Simulation summary

Compound, Space group, System, Theory, Mean nearest neighbour distances (Ta–Al) [Å], Mean nearest neighbour distances (Hf–Al) [Å]
Ta0.5Hf0.5Al3, I4/mmm, random alloy, r²SCAN, 2.84, 2.87